First-principles data

With r2SCAN+rVV10, we obtain for Fm-3m YH2(111) on R-3m Bi2Se3(0001) a shortest interfacial contact distance of 2.77 Å and an interface dipole potential of -1.71 eV. With r2SCAN+rVV10, we obtain for tetragonal TiAl3(001) on top of CaCu5-type ThIr5(0001) an ideal work of separation of 5.77 J/m², a shortest interfacial contact distance of 2.47 Å and a contact potential Vc of -1.16 eV.